Simulation summary

Sc2InS in P63/mmc; r2SCAN+rVV10; G: 52 GPa; E: 129 GPa
Mo₂₄Si₇P in Im-3, no. 204; r2SCAN meta-GGA; G: 136 GPa; E: 349 GPa
HfSn₁₁O₂₄ in Pmmm, no. 47; r2SCAN meta-GGA; calculated density: 7.10 g/cm3; ΔE vs. competing phases: 9 meV per atom; atomization energy per atom: 5.09 eV per atom
Ba₃CaSn₂O₆ in P-3m1, no. 164; r2SCAN meta-GGA; G: 36 GPa; E: 92 GPa
MnGaAl in P4/nmm; r2SCAN meta-GGA; atomic volume: 15 Å^3/atom
Mg₂ZrIr₃ in Cmmm, no. 65; r2SCAN meta-GGA; atomic volume: 16 Å^3/atom
TiMoGaC in P-3m1, no. 164, (10-10) surface plane; the study of adsorption in BEEF-vdW (on RPBE's structures); BEEF-vdW error estimate for E_ads(H): 0.07 eV; BEEF-vdW ensemble standard deviation of the OH adsorption energy: 0.30 eV; BEEF-vdW error estimate for the adsorption energy of H relative to that of OH: 0.26 eV
V₃GeC₂ in P6₃/mmc, no. 194; r2SCAN meta-GGA; B_0: 201 GPa
Ca₄HfN₄ in P-1, no. 2, ion: Li, by: interstitial, directions: 1; a search for hops corrected in HSE06 (with a learned potential, which alone relaxed some or all structures); lowest barrier to long-range interstitial Li migration with the HSE06 hybrid functional: 0.826 eV
Co₂Nb₄S₁₃ in C2/m, no. 12; r2SCAN+rVV10; heat of formation: -0.9 eV per atom
stannite CuZn2GaSe4 in I-42m; r2SCAN+rVV10; elongation of the Wulff shape: 1.04; flatness of the minimum-surface-energy crystal shape: 1; Wulff area ratio A_{hkl}/A_total for the dominant form: 56.7 %; weighted surface energy of the Wulff shape: 0.58 J m-2; ΔE_f (5 nm particle): -0.584 eV per atom; ECS sphericity: 0.92
K₇Ca₈PbBi₈Cl₄₈ in P-1, no. 2; HSEsol; theoretical band gap: 1.1 eV
Hf₆PtSn₂ in P-62m, no. 189, (21-31) surface plane; r2SCAN meta-GGA; surface energy per unit area: 1.9 J m-2
AuScO₂ in P6₃/mmc, no. 194, (10-10) surface plane; r2SCAN meta-GGA; surface energy per unit area: 0.9 J m-2
ScNbP in Pnma, no. 62, (101) surface plane; DFT-LDA; E_vac − E_F: 3.8 eV
Ca(OH)₂ in P2₁/c, no. 14, (100) surface plane; r2SCAN meta-GGA; surface energy per unit area: 0.5 J m-2 [experiment: Ca(OH)2 (P-3m1): mean surface energy 1.18 J/m² (296 K, total surface energy, heat of solution)]
Ta₃Pd₇Au₂ in I4/mmm, no. 139, (001) surface plane; r2SCAN meta-GGA; surface energy per unit area: 1.9 J m-2
Li₂GeN₂ in P2₁/c, no. 14; r2SCAN meta-GGA; net magnetic moment μ: 0.0 μ_B/atom
Cd4TeSe3 in Pmm2, Na on Cd's site; r2SCAN+rVV10, against HSE06's band edges; trap depth of the deepest defect level, relative to the nearest band edge: 0.35 eV; acceptor ionization energy ΔE_A from the valence band edge: 0.35 eV; classical capture barrier: 0.27 eV; acceptor PL peak energy: 0.60 eV
Cu₂MoO₄ in P-1, no. 2, spin polarisation off; r2SCAN meta-GGA; atomic volume: 13 Å^3/atom
Sc₃Rh₅B₂ in P4/mbm, no. 127, (311) surface plane; r2SCAN meta-GGA; E_ads of CO (r2SCAN): -2.334 eV
SrGa2Br6 in R3; HSE06 hybrid DFT; theoretical band gap: 4.2 eV
Lu₂H₃ in P4₂/mcm, no. 132; r2SCAN meta-GGA; G: 57 GPa; E: 140 GPa
ordered Rb₀.₅K₀.₅Cl in R-3m, no. 166; TDDFT on the F centre (PBE0, in an embedded cluster); TDDFT mean energy of the F-centre absorption band: 2.35 eV; TDDFT transition energy of the lowest F-center sub-band: 2.35 eV; splitting of the F-center band components at the TD-DFT level: 0.00 eV